First-principles data

r2SCAN+rVV10 predicts that Ca on Al's site in AlSb in F-43m has a Bader charge of the Ca atom in charge state +1 of 1.40 e, a Bader charge of the Ca atom in charge state 0 of 1.38 e and a Bader charge of the Ca atom in charge state -1 of 1.37 e. r²SCAN gives Bi-site Ca (CaBi) in orthorhombic Bi2O9SrTa2 in Cmc21, no. 36 a Bader charge of the Ca atom in charge state +1 of 1.66 e and a Bader charge of the Ca atom in charge state -1 of 1.64 e.